Crystal & Space group & Case & Functional & Remark & Result \\
\hline
the aqueous cleavage of the Ga-P bond of Ga(OH)2(H2O)-PH2 (a cluster model of GaP) by water & - & 1 further explicit water, in pure water, hydrolysis & r2SCAN-D4/SMD//B3LYP-D4 & this method missed its lab check; the change with temperature is unreliable; the metal has fewer neighbors than in many solids, so may react far more easily than its film; the metal may hold too few waters; ωB97M-V's barriers on metals are below measured ones & log10 of the Eyring rate per bond in s⁻¹ (80 °C, in pure water) 4.4; log10 of the Eyring rate per bond in s⁻¹ (160 °C, in pure water) 4.6 \\
4H-SiC & P63mc & O on C's site next to interstitial H, in its lowest form at each charge & DD-r2SCAN & not checked against measurements & lowest principal value of the elastic dipole (positive if it expands the crystal) (charge +1, Fermi level at the valence band top) -4.0 eV; middle principal value of the elastic dipole (positive if it expands the crystal) (charge +1, Fermi level at the valence band top) 0.0 eV; highest principal value of the elastic dipole (positive if it expands the crystal) (charge +1, Fermi level at the valence band top) 18.7 eV \\
elementary step Hf(NH2)Cl2* → Hf(NH2)Cl* + Cl* at the Hf/N-terminated (100) surface of HfN & - & - & rev-vdW-DF2 & this method missed its lab check & activation barrier from the adsorbed reactant 0.32 eV \\
Ru(CH2CHCH2)(CH2CHCH)(a) → Ru(CH2CHCH2)(a) + CH2CHCH(a) on the ruthenium (0001) surface & - & - & r2SCAN+rVV10//rev-vdW-DF2 & this method puts whole depositions too far uphill & reaction energy (each species adsorbed separately) 0.10 eV \\
1T-ZrS2 monolayer, free-standing, with one top-side S point vacancy and one Ag atom & - & - & HSE06+rVV10 on r2SCAN+rVV10 geometries & the same calculation in r2SCAN+rVV10 missed its lab check & binding energy (at its deepest site, against the free atom, positive if bound) 2.80 eV; energy relative to the free atom (at the transition state for passing through) 0.14 eV; energy relative to an adatom on the pristine sheet (at its deepest site) -1.24 eV; energy relative to an adatom on the pristine sheet (at the transition state for passing through) 1.70 eV \\
an extra Co atom in borosilicate glass with four B to 15 Si & - & charge +2, mean over cells' lowest sites & r2SCAN & this method missed its lab check; the glass is a bond-switching model & distance from Co to its nearest atom 2.04 Å \\
the gas-phase dissociation P(SH)⁻ → P + SH⁻ & - & - & ωB97M-V//ωB97X-D3(BJ) & not checked against measurements & dissociation energy at 0 K 1.87 eV \\
an O vacancy near the interface of amorphous ZrO2 on amorphous Al2O3 & - & 5.2 Å into the amorphous Al2O3 from interface 2, at a site bonded to 3 Al & HISS & one site in one model; a metastable level in HSE06; the same calculation in HSE06 missed its lab check & transition level above valence band of amorphous ZrO2 (+1/0) 4.23 eV \\
the gas-phase dissociation MoCl5(NHMe2)⁺ → MoCl4(NHMe2)⁺ + Cl & - & - & ωB97M-V//ωB97X-D3(BJ) & not checked against measurements; far from the other functionals; a ground state's spin is unsure & dissociation energy at 0 K 1.07 eV \\
C (carbon) & Fd-3m & (111)[11-2] shear at a constant hydrostatic pressure of 8 GPa, other stress components relaxed, stress and strain relative to the hydrostatic state & r2SCAN & - & strain enthalpy (at 21% shear strain) 351.2 meV/atom; strain enthalpy (at 24.5% shear strain) 460.8 meV/atom; strain enthalpy (at 28% shear strain) 577.5 meV/atom; strain enthalpy (at 31.5% shear strain) 698.8 meV/atom; strain enthalpy (at 32.6% shear strain) 735.6 meV/atom; strain enthalpy (at 33.2% shear strain) 757.7 meV/atom \\
rutile TiO2 & P42/mnm & interstitial Ar & r2SCAN & - & distance from the Ar atom to its nearest neighbour, O (charge 0) 2.36 Å \\
trimethylaluminum on Si(100)(2×1) with each dimer atom capped by one H & - & molecular adsorption, coverage 0.85 nm⁻² & HSE06-D3//r2SCAN+rVV10 & not checked against measurements; counts from the monomer, though the vapour can be largely dimers & adsorption energy (negative if bound) -0.64 eV \\